Calculated properties

We ran r2SCAN+rVV10 on a neutral germanium-on-tellurium antisite (Ge_Te) (site 6 of 7) in Ge₂Sb₄STe₇ (Pm, No. 6) (28-atom supercell, referenced to the pure elements) (remark: doubtful: the cells may differ in a second way, such as a distortion that only some of them made, so their differences needn't come from the stated change) and found that its ΔEf is 1.32 eV.

When a neutral nitrogen vacancy (V_N) (next to 1 Ge, 2 Si and 1 Zr) in ZrGe₂Si₃N₈ (Imm2, No. 44) (28-atom supercell, referenced to the pure elements) is calculated with DFT (PBEsol), the ΔEf is 3.00 eV.

When a neutral Mg vacancy (site 4 of 4) in Mg7ZnO8 (P4/mmm) (32-atom cell, from the pure elements) is calculated with PBEsol+D3(BJ) (remark: doubtful: it includes the strain energy of another functional's geometry), the ΔEf is 8.25 eV.

When a neutral iridium vacancy (V_Ir) (site 2 of 3) in K₃Ir₂O₆ (R3̄, No. 148) (44-atom supercell, referenced to the pure elements) is calculated with HSE06 hybrid DFT (remark: doubtful: it includes the strain energy of another functional's geometry), the ΔEf is 1.45 eV.

We ran r2SCAN+D3(BJ)-ATM on a neutral bromine vacancy (V_Br) (site 1 of 2) in Cs₄HBr₃ (Cmmm, No. 65) (32-atom supercell, referenced to the pure elements) (remark: doubtful: it includes the strain energy of another functional's geometry) and found that its ΔEf is 4.53 eV.

We ran PET-MAD-S 1.6 (machine-learned potential) on a neutral antimony-on-arsenic antisite (Sb_As) (site 4 of 5) in Ga₂Al₆As₅Sb₃ (Cm, No. 8) (48-atom supercell, referenced to the pure elements) and found that its ΔEf is 0.65 eV.

We ran AM05 on a neutral Sc-on-Ga antisite (site 2 of 3) in Sc6InGa5 (Immm) (24-atom cell, from the pure elements) (remark: doubtful: it includes the strain energy of another functional's geometry) and found that its ΔEf is 0.77 eV.

We ran rMS-RPBEl on a neutral copper-on-tin antisite (Cu_Sn) in Pd₂CuSn (P4/mmm, No. 123) (32-atom supercell, referenced to the pure elements) (remark: doubtful: it includes the strain energy of another functional's geometry) and found that its ΔEf is 0.67 eV.

We ran vdW-DF3-opt2 on a neutral nitrogen vacancy (V_N) (site 1 of 4) in Hf₅ZrN₄O₆ (Cm, No. 8) (32-atom supercell, referenced to the pure elements) (remark: doubtful: it includes the strain energy of another functional's geometry) and found that its ΔEf is 4.85 eV.

We ran OFR2 on neutral interstitial nickel (Niᵢ) in Ca₂Pd₃NiAs₄ (P4̄m2, No. 115) (30-atom supercell, referenced to the pure elements) (remark: doubtful: it includes the strain energy of another functional's geometry) and found that its ΔEf is 0.82 eV.

We ran r2SCAN meta-GGA on a neutral calcium vacancy (V_Ca) in CaMgF₄ (C2/c, No. 15) (24-atom supercell, referenced to the pure elements) and found that its ΔEf is 14.62 eV.

When a neutral gallium-on-indium antisite (Ga_In) (site 2 of 2) in In₃Ga₅As₈ (Fmm2, No. 42) (32-atom supercell, referenced to the pure elements) is calculated with HSE06 hybrid DFT (remark: doubtful: it includes the strain energy of another functional's geometry), the ΔEf is -0.22 eV.